Q: What does HSE06 give for a (0001) slab of EuHg3 (P63/mmc) (10.1 Å film) (remark: not the ground state)?
A: The work function is 3.66 eV.

Task: estimate the PBEsol result for a (100) slab of Pd5Sn (C2/m) (16.5 Å film).
Answer: work function 4.70 eV